Formula & Space group & System & Functional & Remark & Result \\
\hline
ordered Ga$_{0.75}$Al$_{0.25}$P & P-43m & ruthenium-on-gallium substitution, ordered alloy & HSE06 & a charge may not be stable & lower end of the stable charge-state range -2 e \\
3C-SiC & F-43m & vanadium-on-silicon substitution, overall spin moment 0 μB when the defect charge is +1, 1 μB when it is 0 & HSE06 + one-dimensional multiphonon theory & other routes probably dominate; such values missed their lab check badly, and real capture can be far faster & direct nonradiative multiphonon hole capture cross section at T = 150 K, initial charge state 0 2.4e-23 cm²; direct nonradiative multiphonon hole capture cross section at T = 450 K, initial charge state 0 2.6e-23 cm²; C$_{p}$ (300 K, direct multiphonon capture, defect charge q = 0 before capture) 1.8e-16 cm³/s; apparent activation energy E$_{σ}$ for hole capture at charge 0, from the cross-section near 300 K 0.00 eV \\
Mo_Mg-doped MgZnO$_{2}$ (Pmc2_1, 3.12% of Mg sites, 6.6×10^20 cm^-3) & - & ordered alloy, periodic array of neutral dopants, at the undoped r2SCAN lattice, site symmetry 1, no spin-orbit coupling & r²SCAN & not checked against measurements; another form is close in energy, and other methods may prefer it & energy change from undoped to doped crystal for the lowest majority-spin sublevel of the conduction band minimum -0.166 eV; majority-spin spectral weight of the lowest CBM sublevel 64 %; energy shift upon doping of the second-lowest majority-spin level of the split conduction band minimum 0.127 eV; spectral weight of level 2 (second-lowest in energy) of the split conduction band edge, majority spin 35 % \\
Si at the coincidence interface of Mo(110) with two sheets of graphene & - & interfacial area of 1.12 nm² per solute, 16:22 surface-cell matching, rotated 6.2°, strains of -0.1% and -2.6% applied to the graphene & RPBE+D4 & the same calculation in r2SCAN missed its lab check; an idealized interface, with no sites tried inside the graphene; its dispersion energy is unsure; its electronic state is unsure & Rice-Wang strengthening energy per solute atom (positive = strengthening, negative = embrittling), solute remaining on the Mo surface -0.21 eV \\
wurtzite AlN & P6$_{3}$mc & pair made of a silicon-on-aluminum substitution and a nitrogen self-interstitial, charge +1, spin 1/2, about Cs symmetry, nucleus: Al with 5 N at 1.90 to 2.17 Å, 2.17 Å from the atom with the most spin & r²SCAN on HSE06 geometries & - & spin-up minus spin-down electron count in the atom's Voronoi cell -0.003 electrons \\
ordered Mg$_{0.125}$Zn$_{0.875}$Se & F-43m & boron-on-selenium substitution, ordered-alloy host, Wyckoff position 16e, coordinated by 4 Zn atoms (mean bond length 2.47 Å) & r²SCAN with HSE06 band edges & a further charge may be stable & maximum stable charge state 3 e; lower end of the stable charge-state range -2 e \\
an O vacancy near the interface of SiO2 on Ge(001) & - & 4.0 Å into the amorphous SiO2 from interface 2, at a site bonded to 2 Si, Fermi level at the VBM of Ge, against O2 molecules & HISS & one site in one model; not checked against measurements & ΔH$_{f}$ (q = 0) 5.69 eV \\
θ-Al2O3 & C2/m & Hf on Al's site next to Si on Al's site, charge -1, spin 1/2, on the Al site with 4 O at a mean 1.77 Å and the Al site with 6 O at a mean 1.93 Å, about Cs symmetry, nucleus: Si with 4 O at 1.68 to 2.11 Å, part of the defect, 2.63 Å from the atom with the most spin & DD-PBE0 on HSE06 geometries & - & spin-up minus spin-down electron count in the atom's Voronoi cell 0.009 electrons \\
gaseous CoCl2(thf) & - & name: dichloro(tetrahydrofuran)cobalt & r²SCAN-D4//ωB97X-D3(BJ) & not checked against measurements & ionisation energy (vertical) 8.52 eV; IP_ad 8.09 eV; electron affinity (vertical) 1.37 eV; adiabatic EA with the anion optimized to a complex of weakly interacting fragments 1.85 eV; VDE of the anion (dissociated into weakly bound fragments) 3.04 eV \\
CdS & P6$_{3}$mc & wurtzite-type, stretched along [0001] with transverse and shear stresses relaxed to zero & r²SCAN & - & interatomic distance of the most elongated Cd-S neighbor pair at 12.5% strain in tension 2.692 Å; interatomic distance of the most elongated Cd-S neighbor pair at 15% strain in tension 2.765 Å; interatomic distance of the most elongated Cd-S neighbor pair at 16.9% strain in tension 2.840 Å; interatomic distance of the most elongated Cd-S neighbor pair at 17.5% strain in tension 2.873 Å; interatomic distance of the most elongated Cd-S neighbor pair at 18.1% strain in tension 2.905 Å; interatomic distance of the most elongated Cd-S neighbor pair at 18.8% strain in tension 2.946 Å \\
transition state on the gas-phase abstraction pathway from AlH(CH$_{3}$)$_{2}$ + Br to AlH(CH$_{2}$)(CH$_{3}$) + HBr & - & doublet PES & ωB97X-D3(BJ) & - & d(C–H) of the breaking bond 2.14 Å; MBO(C–H) for the breaking bond 0.09; length of the forming Br–H bond 1.45 Å; Mayer bond order of the forming Br-H bond 0.88 \\
bare θ-TaN(0001), ending in Ta & - & surface Ta atom (bonded to H and 3 N; level with the adsorbate-free surface's top heavy atom; one of 2 alike) beside reacted SiMe3(NMe2) (split into C4H12NSi (on Ta), CH2 (on Ta) and H (on Ta)), coverage = 1.12/nm2 & PBEsol ΔSCF on r²SCAN+rVV10 geometries & its lab check passed, but had no case like this; the surface is metastable, as it has a lower form; its calibration, in a metal, may not carry over; other products may be lower & E$_{B}$(Ta 4f7/2) (E$_{F}$ = 0, calibrated to one experimental line) 22.56 eV \\
indium gallium oxide (amorphous, 3 In per 1 Ga) & - & In atom (neighbours O at 2.10, 2.13, 2.14, 2.22 and 2.24 Å; H at 1.97 Å; nearest metal In at 3.15 Å; 1.97 Å from the defect) at an O vacancy holding one H (charge +1; as H on metal; the missing O was bonded to 3 In; nearest metals In at 2.2 Å, In at 2.5 Å, In at 2.6 Å, In at 2.8 Å and Ga at 3.0 Å) & HSE06 on r²SCAN geometries & such values missed their lab check, which had only other elements; a learned potential made the glass & C_Q(¹¹⁵In) -94 MHz; asymmetry η$_{Q}$ of the quadrupole coupling tensor 0.82 \\
wurtzite ZnO & - & silver-on-zinc substitution, direction-averaged, defect charge -1, carrier-phonon scattering not included & r²SCAN + T-matrix and Boltzmann transport & this method missed its lab check on dopants that give free carriers; the defect's scattering is probably a little low; rough, as an atom is too loosely held to be harmonic & 300 K lattice thermal conductivity at a defect density of 1E17 cm-3 48.0 W/m-K; lattice thermal conductivity at room temperature for a defect concentration of 1 × 10¹⁸ cm⁻³ 47.3 W/m-K; lattice thermal conductivity at room temperature for a defect concentration of 1 × 10¹⁹ cm⁻³ 42.5 W/m-K; κ$_{ph}$ (T = 300 K, N$_{def}$ = 1 × 10²⁰ cm⁻³) 26.8 W/m-K; κ$_{ph}$ (T = 300 K, n$_{def}$ = 1 × 10²¹ cm⁻³) 9.70 W/m-K \\
O interstitial near the amorphous HfO$_{2}$/amorphous InGa$_{3}$Zn$_{2}$O$_{8}$ interface & - & z = 0.7 Å into a-HfO$_{2}$ (z = 0 at interface 1), nearest bonded atoms 2 O at q = +2, 2 Hf and 2 Zn at q = -2 & HSE06 & one site in one model; a metastable level; includes a wider rearrangement of the stack; not converged with the cell's size; this method missed its lab check; includes rebonding & ΔQ between the relaxed geometries of charge states 0 and -1 17.1 amu^½ Å \\
indium gallium oxide (amorphous, 1 In per 5 Ga) & - & Ga atom (bonded to 4 O; 2.46 Å from the defect) at an O vacancy holding two H (charge +2; as one H on metal and a hydroxyl; the missing O was bonded to 1 In and 2 Ga; nearest metals Ga at 1.8 Å, Ga at 1.9 Å, In at 2.5 Å, Ga at 3.2 Å and Ga at 3.6 Å) & r²SCAN & not checked against measurements; a learned potential made the glass; without the cell's charged background, about 0.2 eV higher per unit of positive charge; with the core hole its sign may differ & ΔE$_{B}$(Ga 1s, initial state) with respect to the pristine-film Ga average 0.27 eV; Ga 1s binding energy shift in the initial-state approximation, relative to the same atom without the defect 0.77 eV \\
gas-phase dissociation Co(CO)(NO)(py) → Co(NO)(py) + CO & - & py: pyridine & PBE0-D3(BJ)//ωB97X-D3(BJ) & not checked against measurements; the double hybrid and the other functionals disagree & ΔE$_{diss}$(0 K) 1.37 eV \\
thermal atomic layer deposition of NiSi on the Ni/Si-terminated NiSi(010) surface (axes b < a < c) using NiCl$_{2}$ followed by SiH$_{3}$N(CH$_{3}$)$_{2}$ & - & doses: 10 Pa for 2 s then 100 Pa for 10 s, with 5 s purges & a mean-field microkinetic model on rev-vdW-DF2 (worse than guessing on published processes) & this model missed its lab check; growth may be false or begin too cold, as the functionals may put it too far downhill; growth from the precursor alone may be false; some by-products' volatility is assumed; saturation is unsure, as dense layers rebuild the surface; self-limited growth, off the film's composition, with solid SiC favoured; the amount may depend on the film's assumed reach; growth may be false, as a reactant would probably just condense & net number of Ni atoms deposited per unit area per cycle at 100 °C 24 atoms/nm²; net number of Si atoms deposited per unit area per cycle at 100 °C 48 atoms/nm² \\
the reaction AlH3(N(CH3)3)* → AlH2(N(CH3)3)* + H* on Mo(110) precovered with 14.3 Al per nm² & - & 1.12 nm² cell & harmonic transition-state theory on rev-vdW-DF2 & this method missed its lab check on clean surfaces' barriers; may be too fast, as any rise to the separated fragments isn't counted & log10 of the forward rate constant in s⁻¹ at 200 °C 10.0; log10 of the forward rate constant in s⁻¹ at 300 °C 10.6; log10 of the forward rate constant in s⁻¹ at 400 °C 11.0; log₁₀ of the surface reaction probability per collision from the gas phase at 300 °C 0.0 \\
the reaction SiH3N(CH3)2* → SiH2N(CH3)2* + H* on Co/Si-terminated CoSi(100) precovered with 3.4 CO per nm² & - & 1.17 nm² cell & rev-vdW-DF2 & this method missed its lab check on clean surfaces' barriers; an adsorbed state may be short-lived; it may split as it lands & E$_{a}$ from the adsorbed reactant 0.12 eV \\
β-Si3N4(0001) with 6.0 NH2 and 6.0 NH per nm² & - & band of the scissor of NH2 bonded to Hf (mixed with the scissor of NH2 bonded to Hf and Si; 2 modes per cell) at the reacting site after the step N-HfCl2(NH2)* + NH3 → N-HfCl(NH2)2* + HCl (earlier: HfCl4 binds at N-H and loses Cl as HCl, then NH3 replaces the grafted group's Cl with NH2, releasing HCl), 1.5 nm² cell & GGA-PBEsol & not checked against measurements; the product may have lower forms & infrared intensity I$_{⊥}$ (per cell, field perpendicular to the surface plane) 25 km/mol \\
pristine Cu(111) & - & surface Cu atom (bonded to 9 Cu, and to Al of the adsorbate; level with the adsorbate-free surface's top heavy atom; one of 2 alike) beside the adsorbed product of the step AlMe2(OiPr) → AlMe(OiPr)* + Me*, coverage = 1.14/nm2 & RPBE ΔSCF on r²SCAN+rVV10 geometries & its lab check passed, but had no case like this; the product may have lower forms & E$_{B}$(Cu 2p3/2) (E$_{F}$ = 0, calibrated to one experimental line) 932.95 eV; E$_{B}$(Cu 2p3/2) − E$_{B}$(substrate Cu 2p3/2) 0.14 eV \\
gaseous BMe(NMe3) & - & name: methyl(trimethylamine)boron & binary-encounter-Bethe (BEB) theory on G0W0 levels//ωB97X-D3(BJ) & this method missed its lab check & peak value of the total electron ionisation cross-section Q$_{ion}$ 18.1 Å² \\
bare Al(111) & - & F atom (in C4F4; bonded to C; one of 4 alike) of reacted hexafluorobutadiene (split into 2 × F (on Al) and C4F4 (on Al)), coverage 0.91 per nm² & RPBE ΔSCF on r²SCAN+rVV10 geometries & its lab check passed, but had no case like this; other products may be lower & E$_{B}$(F 1s) (E$_{F}$ = 0, calibrated to one experimental line) 685.38 eV \\